According to SevenNet-l3i5 (machine-learned potential), Ga<sub>4</sub>AlAs<sub>4</sub>Sb (R3m) has a stiffness matrix element C44 of 24.60 GPa, an isotropic Poisson ratio (VRH) of 0.294, an empirical Vickers hardness estimate of 4.125 GPa, a v<sub>L</sub> (polycrystal) of 4.392 km s⁻¹, a transverse acoustic velocity v<sub>T</sub> in polycrystalline form of 2.371 km s⁻¹ and a Debye temperature (elastic) of 270.0 K.
At the PBEsol+D3(BJ) level, a neutral vacant O site (site 3 of 4) in SiP<sub>2</sub>O<sub>7</sub> (silicon pyrophosphate) (P2<sub>1</sub>/c) (40-atom cell, from the pure elements) (remark: doubtful: it includes the strain energy of another functional's geometry) shows an energy of formation of 4.67 eV.
According to PBEsol, a thin film exposing the (311) face of Li<sub>2</sub>O (lithium oxide) (about 14 Å thick, with Cu for the outermost Li) has a valence band maximum below the vacuum level of 3.25 eV.
According to r²SCAN+rVV10, HfTiIr<sub>2</sub>Ni<sub>4</sub>Ge<sub>4</sub> (I4mm) (remark: doubtful: the cell and its end members may not have kept one structure) has a mixing enthalpy with respect to P4mm TiIrNi<sub>2</sub>Ge<sub>2</sub> and P4mm HfIrNi<sub>2</sub>Ge<sub>2</sub> of 3.830 meV/atom.
At the HISS level, a 2D sheet of HfSnPtSe<sub>6</sub> (R3) (3 layers) shows an electron affinity (EA) of 4.74 eV.
According to HSE06, a neutral vacant F site in RbBiF<sub>6</sub> (rubidium hexafluorobismuthate) (R-3) (24-atom cell) has an average outward breathing displacement of the defect's nearest neighbours of 0.180 angstrom and a largest displacement magnitude among host-lattice atoms of 0.593 angstrom.
According to HSE06, a thin film exposing the (001) face of Ba<sub>2</sub>LaO<sub>3</sub> (about 12 Å thick (on the ordered crystal's own axes)) has a computed E<sub>g</sub> of 0.00 eV.
At the r2SCAN level, NdIrInAl3Ga (Fmmm) (remark: not the ground state) shows a magnetization M of 0.46 μB/atom.
According to HSE06, the (010) surface of Cd3HgS3Se (Cm) (10.4 Å film) has a computed E<sub>g</sub> of 2.21 eV.
According to SevenNet-l3i5+D3(BJ) (machine-learned potential), the α-BaCu<sub>2</sub>S<sub>2</sub> (0 0 1) surface (15.3 Å film) has a surface formation energy of 0.84 J/m².
According to EV93, Sn substituting for Bi in BaBi2Al2O7 (R32) (1 in 8) has a cell spin magnetic moment of 1.001 μB and a largest local magnetic moment (spin contribution) of 0.323 μB.
At the MACE-MPA-0 (machine-learned potential) level, Ta substituting for Ti in Ti2Si3C5 (I-4m2) (1 in 10) shows a substitution energy E<sub>sub</sub> of -0.25 eV.
According to rVV10, a 2D sheet of HfTiS<sub>2</sub>Se<sub>2</sub> (Pm) (2 layers) (remark: doubtful) has a work function Φ of 5.66 eV.
According to vdW-DF3-opt2, the AuCu (1 0 1) surface (I4<sub>1</sub>/amd) (10.3 Å film) has a computed E<sub>g</sub> of 0.00 eV.
At the r2SCAN level, a neutral vacant Cd site (site 1 of 3) in Mg<sub>2</sub>Cd<sub>3</sub>Zn<sub>3</sub>S<sub>8</sub> (Pm) (32-atom cell, from the pure elements) shows an energy of formation of 4.47 eV.
At the HSE06 level, Zn at the Cu position in stannite copper cadmium germanium selenide (1 in 8) (remark: doubtful) shows a computed widest band gap in the vicinity of the Fermi level of 0.677 eV. In the lab, undoped Cu2CdGeSe4 (α, stannite type, I-42m) shows a band gap of 1.2 eV.
According to r²SCAN+SOC, rock salt zirconium nitride has an electronic DOS in a window of about ±0.4 eV centered on the Fermi energy of 0.321 states/eV per atom.
At the HLE16 level, the (10-10) face of CoSb<sub>2</sub>O<sub>6</sub> (cobalt antimonate) (P-31m) (9.0 Å film) (remark: not the ground state) shows a largest local magnetic moment (spin contribution) of 2.641 μB.
According to rVV10, PH<sub>4</sub>Br (phosphonium bromide) (P4/nmm) has a m<sub>e</sub>* of 0.44 m0.
According to PBEsol, K at the Ba position in Ba<sub>2</sub>SrMgO (P4/mmm) (1 in 12) has a substitution energy E<sub>sub</sub> of 0.65 eV.
At the HSE06+D3(BJ) level, vanadium at the Ti position in TiSe<sub>2</sub>O<sub>6</sub> (R3) (1 in 4) shows a computed ε(lowest unoccupied) − ε(highest occupied) of 2.750 eV, a cell spin magnetic moment of 1 μB and a largest local magnetic moment (spin contribution) of 0.976 μB.
At the LDA level, Ga at the Pb position (site 2 of 3) in Pb<sub>3</sub>Sn<sub>2</sub>HgTe<sub>6</sub> (Pm) (1 in 6) (remark: doubtful: it includes the strain energy of another functional's geometry) shows a substitution energy E<sub>sub</sub> of 0.50 eV.
According to HSE06, a neutral V vacancy in VCr4Al (F-43m) (24-atom cell) has an electronic DOS in a window of about ±0.4 eV centered on the Fermi energy of 0.523 states/eV per atom.
At the r2SCAN level, a neutral vacant Se site (site 2 of 2) in Pb<sub>6</sub>S<sub>2</sub>Se<sub>3</sub>Te (P-3m1) (36-atom cell, from the pure elements) shows an energy of formation of 2.60 eV.